{"compound": "LuO4W", "space_group": "P2/c, #13", "system": "+2.4% biaxial strain in (010), no Poisson relaxation", "method": "DFT-PBEsol", "DOS near E_F (about ±0.4 eV) [states/eV per atom]": 0.469, "energy relative to the unstrained structure [meV atom⁻¹]": 15.82, "half-trace of the in-plane stress tensor (compression negative) [GPa]": 8.417}
{"compound": "NiPd2Sc9", "space_group": "Immm, #71", "method": "DFT-PBEsol", "aggregate compressional wave velocity V_P [km/s]": 5.243, "polycrystalline transverse sound velocity [km/s]": 2.989, "elastic-constant Debye temperature T_D [K]": 364.6}